First-principles data

formula & space group & functional & result \\
\hline
Fe2(SeO3)3 & P63/m & r2SCAN+rVV10 & spin moment of iron 3.83 Bohr magnetons \\
bixbyite gadolinia & - & vdW-DF3-opt2 & net spin moment 0.00 μ_B/atom \\